* tetradymite-type Sb2SeTe2 (R-3m), sheet, 1 layer: r2SCAN+D3(BJ) electron affinity 4.12 eV
* InAlO₃(11-20) slab (R3c, #161), 10.3 Å slab: HSE06@PBE electron affinity 4.46 eV
* Cu₂GeSe₃(0 1 0) slab (Cc, #9), 17.6 Å slab: PBEsol electron affinity 4.78 eV
* SiGe(0 0 1) slab (Pnma, #62), hydrogen-terminated film, 3.4 Å thick: PBE electron affinity 3.41 eV
* HfZrO4 (Cmmm), (100) surface, 6.8 Å film: PBE electron affinity 3.36 eV
* rocksalt MgS(0 0 1) slab (Fm-3m, #225), 10.4 Å slab: PBEsol electron affinity 2.69 eV
* pyrite-type ZnSe2 (Pa-3), (110) surface, 6.7 Å film: WC electron affinity 4.35 eV
* α-CuInSe₂(1 1 0) slab, 4.1 Å slab: HSE06 electron affinity 3.70 eV; vs measured: CuInSe2 (chalcopyrite, I-42d): electron affinity 4.58 eV (300 K)